Simulation summary

We ran vdW-DF2 on a substitutional Nb impurity at the Ti site (NbTi) in trigonal ordered Hf0.75Ti0.25S1.25Se0.75 in P3m1 (1/4 substitution) (remark: doubtful: it includes the strain energy of another functional's geometry) and found that its ΔE_sub is 1.2 eV.

When SnSiO4 in C2 is calculated with LDA, the effective mass of electrons is 0.59 m_0.

We ran GGA-PBEsol on a neutral Se vacancy (3-fold site) in Nb4VSe8 in P63/mmc (26-atom cell) and found that its average nearest-neighbor outward relaxation at the defect site is -0.036 Å and its largest displacement magnitude among host-lattice atoms is 0.071 Å.

When rhombohedral Co4Ag3Pd in R-3m is calculated with MACE-MPA-0 (machine-learned potential), the bulk modulus K is 145 GPa.

We ran PBE+D3(BJ) on trigonal LiTi3S6 in P-3m1 and found that its density of states N(E) averaged over approximately EF ± 0.4 eV is 0.351 states/eV per atom.

When Ti2Pt2GeSi in R3m is calculated with PW91, the effective mass of electrons is 0.54 m_0.

We ran PET-MAD-S 1.6 (machine-learned potential) on orthorhombic HfZrTiN3 in Imm2 and found that its minimum optical phonon frequency ω_min at the Γ point (imaginary modes negative) is 138.6 cm-1.

We ran GFN1-xTB (tight binding) on tetragonal ordered Sn0.25Ge0.75 in P-4m2 and found that its polycrystalline shear modulus in the Voigt-Reuss-Hill approximation is 27.05 GPa, its isotropic Young's modulus in the Voigt–Reuss–Hill (VRH) scheme is 71.77 GPa, its alloy formation energy referenced to the Fd-3m phases of germanium and tin is -144.8 meV per atom, its Hill-averaged Poisson ratio is 0.327, its longitudinal sound velocity vl (polycrystalline) is 4.426 km/s and its S-wave velocity of the polycrystalline material is 2.247 km/s.

We ran GGA-PBEsol on a (110) slab of orthorhombic TiSnSe4 in Imma (t_film = 10.4 Å) and found that its average nearest-neighbour interatomic distance is 2.511 Å, its slab thickness between the outermost nuclei is 8.653 Å and its closest atom–atom distance is 2.398 Å.

We ran r²SCAN on a neutral vacancy on the Sr sublattice (VSr) in tetragonal SrSnP in P4/nmm (supercell of 24 atoms) and found that its average nearest-neighbor outward relaxation at the defect site is 0.013 Å and its largest displacement magnitude among host-lattice atoms is 0.060 Å.

We ran LDA on a (100) slab of orthorhombic Sn3Se2Te in Immm (t_film = 4.4 Å) (remark: doubtful: it includes the strain energy of another functional's geometry) and found that its E_surf is 0.3 J m⁻².

When the (110) surface of TaNbRu2 in P4/mmm (6.4 Å film) is calculated with r²SCAN, the calculated energy gap is 0.0 eV.

When a (110) slab of tetragonal tungsten monophosphide (WP) in I4_1md (t_film = 3.4 Å) is calculated with GGA-PBEsol, the E_surf is 2.2 J m⁻².

We ran PBE0@PBE on a neutral Hf vacancy (site 1 of 2) in Hf3ZrO8 in Amm2 (24-atom cell) and found that its calculated largest eigenvalue gap in the neighborhood of the Fermi level is 2.986 eV, its calculated energy of the lowest unoccupied state relative to the highest occupied state is 2.572 eV, its net spin magnetization integrated over the cell is 4 μ_B and its maximum site-projected spin moment is 0.439 μ_B.

We ran LDA on a neutral P vacancy (site 2 of 5) in Ga6P5As in P3m1 (36-atom cell) (remark: doubtful) and found that its net spin magnetization integrated over the cell is 0.000 μ_B and its maximum site-projected spin moment is 0.000 μ_B.

We ran r²SCAN on PtSe in P42/mmc and found that its a-axis length is 3.668 Å and its unit-cell edge length c is 6.434 Å.